Computed values

According to VASP (PBEsol), WS2 with Nb impurities at 10^19.5 cm⁻³, grown at 700 °C under conditions corresponding to 0.8 on a scale from anion-poor (0) to anion-rich (1) (remark: in holes, at the solubility limit) has a log10 of the doping limit per cm³ of 20.68. According to HSE (33% exact exchange) defect energies in mass action, SnS with Na impurities at 10^18.4 cm⁻³, grown at 300 °C under conditions corresponding to 1 on a scale from anion-poor (0) to anion-rich (1) (remark: in holes, at the solubility limit) has a log10 of the doping limit per cm³ of 19.01.